We ran GGA-PBEsol on a (100)-oriented surface of Zn2TaN3 (zinc tantalum nitride) [Cmc21] (14.6 Å thick) and found that its ionization energy is 5.71 eV.

We ran HSE12s on the (010) surface of CuSnSbSe3 [P21/m] (6.0 Å film) and found that its ionization energy is 5.36 eV.